First-principles data

1. cubic Cs2NaSbCl6: r2SCAN with spin-orbit coupling spin splitting at the top of the valence band with the r2SCAN meta-GGA 0.000 meV, α_R (VBM, r2SCAN) 0.00 eV Å, conduction-band-edge spin splitting calculated with r²SCAN 0.000 meV, CBM Rashba splitting parameter calculated with r²SCAN 0.00 eV Å, r2SCAN VBM valley splitting 0.000 meV
2. RbBiTi2O6 (space group Amm2): r2SCAN with spin-orbit coupling spin splitting at the top of the valence band with the r2SCAN meta-GGA 0.000 meV, α_R (VBM, r2SCAN) 0.01 eV Å, conduction-band-edge spin splitting calculated with r²SCAN 0.000 meV, CBM Rashba splitting parameter calculated with r²SCAN 0.01 eV Å, r2SCAN VBM valley splitting 0.000 meV